Zn2MnTaO6 [#1] / r2SCAN+U and HSE06 (remark: signs depend on the cell's orientation) / d31 coefficient 4.3 pC/N / d32 coefficient 3.6 pC/N / d33 coefficient -6.8 pC/N / d34 coefficient -5.2 pC/N / d35 coefficient -2.6 pC/N / d36 coefficient -2.4 pC/N
MgMnTi(PO4)3 [#9] / PBEsol+U (remark: signs depend on the cell's orientation) / d11 coefficient -0.6 pC/N / d12 coefficient -0.7 pC/N / d13 coefficient -0.1 pC/N / d15 coefficient 3.7 pC/N / d24 coefficient 2.2 pC/N / d26 coefficient -2.9 pC/N
SrPbGeO4 [#19] / r2SCAN meta-GGA (remark: signs depend on the cell's orientation) / d14 coefficient 6.3 pC/N / d25 coefficient 2.4 pC/N / d36 coefficient 12.3 pC/N
Sr4Bi2O [#107] / r2SCAN+rVV10 and r2SCAN (remark: signs depend on the cell's orientation) / d15 coefficient 0.2 pC/N / d31 coefficient -14.3 pC/N / d33 coefficient 59.5 pC/N
C5H8LiNO4 [#1] / r2SCAN+rVV10 and r2SCAN (remark: signs depend on the cell's orientation) / d31 coefficient 0.2 pC/N / d32 coefficient -1.4 pC/N / d33 coefficient 2.2 pC/N / d34 coefficient -0.4 pC/N / d35 coefficient 8.5 pC/N / d36 coefficient -6.1 pC/N
BaCaMgAsP [#36] / r2SCAN+rVV10 and r2SCAN (remark: signs depend on the cell's orientation) / d15 coefficient 1.7 pC/N / d24 coefficient 9.5 pC/N / d31 coefficient -1.6 pC/N / d32 coefficient 15.6 pC/N / d33 coefficient -21.8 pC/N
ordered Hg0.5Zn0.5Te [#8] / r2SCAN+rVV10 and r2SCAN (remark: signs depend on the cell's orientation) / d31 coefficient 0.2 pC/N / d32 coefficient -1.5 pC/N / d33 coefficient 1.1 pC/N / d35 coefficient -2.2 pC/N
Gd11Y5O24 [C2] / r2SCAN and HSE06 (remark: signs depend on the cell's orientation) / d14 coefficient 0.0 pC/N / d16 coefficient 0.1 pC/N / d21 coefficient 0.0 pC/N / d22 coefficient 0.1 pC/N / d23 coefficient 0.0 pC/N / d25 coefficient 0.0 pC/N
ZnAl2GeN4 [#121] / r2SCAN meta-GGA (remark: signs depend on the cell's orientation) / d14 coefficient -2.4 pC/N / d36 coefficient -2.7 pC/N
ordered Ga0.5Al0.5Sb [#160] / r2SCAN+rVV10 and r2SCAN (remark: signs depend on the cell's orientation) / d15 coefficient 2.5 pC/N / d22 coefficient 1.4 pC/N / d31 coefficient 0.9 pC/N / d33 coefficient -1.8 pC/N
ordered ZnSe0.25S0.75 [#215] / r2SCAN meta-GGA (remark: signs depend on the cell's orientation) / d14 coefficient -1.9 pC/N
InGaVF6 [#149] / r2SCAN+U and HSE06 (remark: signs depend on the cell's orientation) / d14 coefficient -2.5 pC/N / d22 coefficient -1.4 pC/N
CdZnTeSe [#9] / r2SCAN+rVV10 and r2SCAN (remark: signs depend on the cell's orientation) / d11 coefficient 0.1 pC/N / d12 coefficient 0.1 pC/N / d13 coefficient 0.2 pC/N / d15 coefficient -3.3 pC/N / d24 coefficient 3.5 pC/N / d26 coefficient 0.8 pC/N
Sr2BiIn3O8 [R3m] / r2SCAN meta-GGA (remark: signs depend on the cell's orientation) / d15 coefficient 4.3 pC/N / d22 coefficient -7.5 pC/N / d31 coefficient 1.1 pC/N / d33 coefficient -6.8 pC/N
cristobalite-like GeSe2 [#122] / r2SCAN+rVV10 and r2SCAN (remark: signs depend on the cell's orientation) / d14 coefficient -1.7 pC/N / d36 coefficient 10.1 pC/N
GaSnIrS2 [Cm] / r2SCAN meta-GGA (remark: signs depend on the cell's orientation) / d11 coefficient -1.9 pC/N / d12 coefficient -2.8 pC/N / d13 coefficient 0.9 pC/N / d15 coefficient -1.5 pC/N / d24 coefficient -6.6 pC/N / d26 coefficient 1.0 pC/N
IrSF [#156] / r2SCAN+rVV10 and r2SCAN (remark: signs depend on the cell's orientation) / d15 coefficient 11.7 pC/N / d22 coefficient 0.1 pC/N / d31 coefficient -1.6 pC/N / d33 coefficient 0.1 pC/N
NaDyNiWO6 [P21] / r2SCAN+U and HSE06 (remark: signs depend on the cell's orientation) / d14 coefficient 0.7 pC/N / d16 coefficient 2.6 pC/N / d21 coefficient 1.6 pC/N / d22 coefficient 0.8 pC/N / d23 coefficient 0.8 pC/N / d25 coefficient -2.4 pC/N
ZnSe [#160] / r2SCAN meta-GGA (remark: signs depend on the cell's orientation) / d15 coefficient -1.1 pC/N / d22 coefficient 0.0 pC/N / d31 coefficient -0.4 pC/N / d33 coefficient 0.3 pC/N
Lu15YO24 [#5] / r2SCAN meta-GGA (remark: signs depend on the cell's orientation) / d14 coefficient 0.0 pC/N / d16 coefficient 0.3 pC/N / d21 coefficient 0.1 pC/N / d22 coefficient 0.0 pC/N / d23 coefficient 0.0 pC/N / d25 coefficient 0.0 pC/N
Ga2Se3 [#109] / r2SCAN+rVV10 and r2SCAN (remark: signs depend on the cell's orientation) / d15 coefficient -3.6 pC/N / d31 coefficient -1.2 pC/N / d33 coefficient 1.1 pC/N
Mg2ZnS3 [Cc] / r2SCAN meta-GGA (remark: signs depend on the cell's orientation) / d11 coefficient 3.0 pC/N / d12 coefficient -3.2 pC/N / d13 coefficient 0.2 pC/N / d15 coefficient 3.9 pC/N / d24 coefficient 3.6 pC/N / d26 coefficient -6.0 pC/N
Cd5(BO3)3F [#8] / r2SCAN meta-GGA (remark: signs depend on the cell's orientation) / d31 coefficient 2.9 pC/N / d32 coefficient 9.0 pC/N / d33 coefficient -6.0 pC/N / d35 coefficient -5.4 pC/N
TiMnCoGe [#216] / r2SCAN meta-GGA (remark: signs depend on the cell's orientation) / d14 coefficient -5.1 pC/N
CdZn2S3 [Cc] / r2SCAN meta-GGA (remark: signs depend on the cell's orientation) / d11 coefficient -2.3 pC/N / d12 coefficient 2.4 pC/N / d13 coefficient 0.0 pC/N / d15 coefficient -2.5 pC/N / d24 coefficient -2.7 pC/N / d26 coefficient 4.6 pC/N
Ag2HgI4 [#111] / r2SCAN+rVV10 and r2SCAN (remark: signs depend on the cell's orientation) / d14 coefficient -41.4 pC/N / d36 coefficient -51.3 pC/N
Na5Ho4Si4O16F [#82] / r2SCAN meta-GGA (remark: signs depend on the cell's orientation) / d14 coefficient -1.1 pC/N / d15 coefficient -0.2 pC/N / d31 coefficient -3.2 pC/N / d36 coefficient -3.1 pC/N
Ag2MgSnSe4 [#82] / r2SCAN+rVV10 and r2SCAN (remark: signs depend on the cell's orientation) / d14 coefficient 20.9 pC/N / d15 coefficient -2.2 pC/N / d31 coefficient -0.3 pC/N / d36 coefficient 10.2 pC/N
Cu2Al2Se3S [C2] / r2SCAN meta-GGA (remark: signs depend on the cell's orientation) / d34 coefficient 1.8 pC/N / d36 coefficient 0.8 pC/N
GaAlSe3 [#9] / r2SCAN+rVV10 and r2SCAN (remark: signs depend on the cell's orientation) / d11 coefficient 2.5 pC/N / d12 coefficient -2.5 pC/N / d13 coefficient -0.2 pC/N / d15 coefficient 1.3 pC/N / d24 coefficient -3.6 pC/N / d26 coefficient -3.6 pC/N
K2TiF6 [#186] / r2SCAN meta-GGA (remark: signs depend on the cell's orientation) / d15 coefficient 2.7 pC/N / d31 coefficient 0.8 pC/N / d33 coefficient 5.3 pC/N
ZrP2Se6 [#146] / r2SCAN+rVV10 and r2SCAN (remark: signs depend on the cell's orientation) / d11 coefficient 0.1 pC/N / d14 coefficient -2.0 pC/N / d15 coefficient 2.1 pC/N / d22 coefficient 2.6 pC/N / d31 coefficient 0.1 pC/N / d33 coefficient -0.6 pC/N